C interstitial defect in the vicinity of the nitrided SiO2/4H-SiC{0001} polar-face interface, 2.2 Å into the amorphous SiO2 from interface 2, the C face, (000-1), of 4H-SiC against nitrided SiO2, bonded to 1 O + 1 Si at charge +2, bonded to 1 O + 2 Si at charge -2 / HISS (remark: one site in one model; shallow levels aren't counted; includes a wider rearrangement of the stack; its rebonding leaves an atom further out short of a bond; the defect moves or rebonds away from this site) / equilibrium charge state for EF = E_VBM of 4H-SiC 2 e / equilibrium charge state at EF = EC in 4H-SiC -2 e